DFT results

[r2SCAN] Mo segregated at the Σ5 (210)[001] symmetric tilt grain boundary in fcc Ir, 0.83 nm² per solute atom (remark: not checked against measurements; the fracture surfaces are metastable): E_seg^FS (substitutional site in bulk Ir → most stable site on either fracture surface, negative = bound) = -0.19 eV